DFT results

ordered Li0.5K1.5S (P-4m2, No. 115)
functional: MACE-MPA-0 (machine-learned potential)
E_form: -0.99 eV atom⁻¹

chalcopyrite CuTlTe2
functional: hybrid DFT (HSE06)
E_form: -0.23 eV atom⁻¹
experiment: CuTlTe2 (phase not stated): formation enthalpy = -72.6 kJ/mol, or -0.188 eV/atom (298 K, EMF)

Li3LuAs2 (P-3m1, No. 164)
functional: DFT (r2SCAN)
E_form: -1.14 eV atom⁻¹

CaBiN (Pmmn, No. 59)
functional: DFT-PBEsol
E_form: -0.52 eV atom⁻¹